Na2Mg3Te4 (P-43m); DFT-LDA; bulk modulus K 30 GPa